hybrid DFT (HSE06) run on CoLiNa2H6, slab cut parallel to the (110) plane, around 7 angstroms thick, outermost hydrogen swapped out for chlorine (remark: doubtful: the cell's symmetry or starting geometry may have kept it from a lower structure) finished: calculated VBM–CBM gap = 0.00 eV
DFT (PBEsol) run on Pb3S2Se (P21/m), (010) surface, 6.3 Å film finished: E_vac − E_VBM = 4.50 eV
DFT (PBEsol) run on Ir2Ti2SiGe (No. 31) finished: E_f = -0.90 eV atom⁻¹
HSE06+D3(BJ) run on Nb2PdS6 (No. 12), bromine replacing sulfur (Br_S) (site 2 of 3), 1 of 18 replaced finished: substitution energy E_sub = 0.31 eV